Compound  Space group  Case  Functional  Result
HfNbInC  P6_3mc  spin-orbit: if heavy  the Boltzmann equation for a metal (on r²SCAN's electron-phonon coupling, with PBEsol's spin-orbit correction)  phonon-limited electrical resistivity at 300 K (r2SCAN, including any spin-orbit correction) 31.16 μΩ-cm; phonon-limited electrical resistivity at 300 K in the lowest-resistivity direction 28.42 μΩ-cm; ρ_max/ρ_min over crystal directions 1.36; electron MFP at 300 K (r²SCAN, incl. SOC correction if any) 11.1 nm; electron Drude lifetime τ_D at T = 300 K from r2SCAN, with spin–orbit correction if any 18.7 fs; r2SCAN square-wire resistivity ρ (w = 8 nm, T = 300 K, any SOC correction included) 59.9 μΩ-cm
CaSn(BO3)2  R-3  -  r²SCANh  ε_∞ 3.00; lowest optical phonon frequency ω_opt(Γ) 173 cm-1; ω_max(Γ) with LO–TO splitting 1418 cm-1
Y2BeO4  Pnma  temperature: 300  Boltzmann equation in PET-MAD, on a structure that the potential relaxed and DFT didn't  average phonon linewidth-to-frequency ratio at 300 K from the Boltzmann transport equation with a machine-learned interatomic potential 11.22 %
Eu2RhH6  Fm-3m  -  DFT (r2SCAN)  TD-DFT optical penetration depth δ_p at λ = 30.4 nm 21.0 nm; TD-DFT optical penetration depth δ_p at λ = 58.4 nm 12.9 nm; R(30.4 nm) from TDDFT 0.89 %; R(58.4 nm) from TDDFT 3.05 %
Ba2YAlTe5  Cmc2_1  -  DFT (r2SCAN)  shear elastic modulus 16 GPa; tensile modulus 40 GPa
Ca3Mg4Sn4  Immm  -  DFT (r2SCAN)  shear elastic modulus 31 GPa; tensile modulus 76 GPa
Ti2CAs  P63/mmc  -  DFT (r2SCAN)  mass per unit volume 5.72 g cm⁻³; formation energy ΔE_cp relative to the most competing phases 13 meV/atom; cohesive energy per atom 5.96 eV atom⁻¹; D(E_F) 0.64 per eV per atom
Sr2CuO2Cl  R-3m  -  DFT (r2SCAN)  max. principal κ_L (300 K, BTE, r2SCAN) 4.88 W/m·K
SnGeSi2  I-42d  -  hybrid DFT (HSE06)  lattice thermal conductivity along the a axis at 300 K from the Boltzmann transport equation with HSE06 59.10 W/m·K; κ_L along b at 300 K (BTE, HSE06) 59.10 W/m·K; HSE06 lattice thermal conductivity κ_lat in the c direction at 300 K from the phonon Boltzmann equation 52.78 W/m·K; phonon mean-free-path at a normalised accumulated thermal conductivity of 0.5 at 300 K (Peierls–Boltzmann equation, HSE06) 717.3 nm; average isotopically pure lattice thermal conductivity at 300 K (BTE, HSE06) 73.00 W/m·K; Γ_4ph/Γ_total of heat-carrying modes (300 K, BTE, HSE06) 9.6 %
Si2ON2  Cmc21  -  BSE on r²SCAN  O K-edge XLD 3.56 Mb; E_CBM − E_peak for the first O K-edge XANES peak (BSE) 0.5 eV
IrSi (iridium monosilicide)  P2_13  -  DFT (r2SCAN)  bulk modulus K 271 GPa
Sc3Rh2Ge3  Cmcm  -  DFT (r2SCAN)  bulk modulus K 125 GPa